First-principles data

tetragonal CuCdGe₂P₄ (I-4) | PET-OMat-S (machine-learned potential) | elastic stiffness constant C44 39.96 GPa | Poisson's ratio (Hill) 0.314 | polycrystalline longitudinal elastic wave velocity v_l 5.051 km s⁻¹ | aggregate shear-wave velocity V_S 2.632 km s⁻¹ | Debye characteristic temperature from elastic data 317.8 K
tetragonal ordered MgS₀.₈Te₀.₂ (I-4m2), (001) biaxial strain, ε = -2% | DFT-HSE06 | calculated direct band gap 2.733 eV
rhombohedral GaIn₃PSb₃ (R3m) | r2SCAN+D4 | atomic volume 31 A^3/atom
WNb2Si2 (P4/mbm) | PBEsol+DMFT | calculated energy band gap 0.0 eV
Sn2CuIn (P4/mmm) | DFT-HSE06 (remark: doubtful) | Fermi-surface average of v_F 11.04 10⁵ m/s
monoclinic Tl₃Sr₂BaS₃Cl₃ (Cm), (001) biaxial strain, ε = +2% | DFT-PBEsol | lowest zone-centre optic mode frequency (negative when imaginary) 41.93 cm⁻¹ | mean electronic dielectric constant ε_∞ 4.610 | orientationally averaged refractive index in the long-wavelength limit 2.147
NaAuS2 (C2/m) | PET-OMAD-S (machine-learned potential) | bulk elastic modulus 32 GPa
tetragonal ZnCs₂H₄ (I4/mmm) | PET-MAD-S 1.6+D3(BJ) (machine-learned potential) | ΔH_f -0.2 eV/atom
rhombohedral MgRh₃CaSr (R3m) | PET-OMat-S (machine-learned potential) | atomic volume 20 A^3/atom
orthorhombic Ga₂Au₃B (Pmm2), constrained to the Ir₃Ga₂B lattice | r2SCAN+SOC | calculated energy band gap 0.0 eV
tetragonal Sn₂SrBaN₄ (I-4), uniaxially strained by -0.5% along [110] | r2SCAN+rVV10 | E(ε) − E(0) 0.051 meV atom⁻¹ | longitudinal stress in uniaxial tension (+) or compression (−) -0.183 GPa
orthorhombic copper germanium telluride (Imm2) | DFT-r2SCAN (remark: without LO-TO splitting) | top zone-centre optical mode 220 cm⁻¹
CdInAlTe4 (I-4) | HISS+SOC (remark: without LO-TO splitting) | top zone-centre optical mode 325 cm⁻¹
cubic SbRh₃ (Pm-3m) | DFT-PBEsol | D(E) averaged from about 0.2 eV below to about 0.2 eV above E_F 0.622 states/eV per atom | Fermi-surface average of v_F 3.100 10⁵ m/s
TiO2-II (Pbcn), +1.8% shear strain between [001] and [100] | DFT-PBEsol | lowest zone-centre optic mode frequency (negative when imaginary) 144.8 cm⁻¹ | mean electronic dielectric constant ε_∞ 7.442 | orientationally averaged refractive index in the long-wavelength limit 2.728 [measured: unstrained TiO2 (anatase, I41/amd): refractive index 2.5; unstrained TiO2 (rutile, P42/mnm): electronic permittivity 7 (single crystal, direction not clearly stated)]
monoclinic NiCuBa₂O₄ (C2/m) | DFT-HSE06 | lowest zone-centre optic mode frequency (negative when imaginary) 25.23 cm⁻¹